First-principles data

Compound  Symmetry  System  Method  Nearest-neighbor distance of Ta at the dislocation core, charge state +1 [Å]  net atomic charge of Ta at the dislocation core from Löwdin population analysis, charge state +1 [e]  Distance from the dislocation core center to the most stable site, q = +1 [Å]  Voronoi excess volume, before segregation, of its most favourable core site at charge +1 [%]
SiC  F-43m  Ta on Si's site at the perfect screw dislocation, Burgers vector 1/2⟨110⟩, line along ⟨110⟩, core structure: glide set, reconstructed with a double period, one defect per 12.3 Å of line  r2SCAN  1.96  1.23  3.1  2.7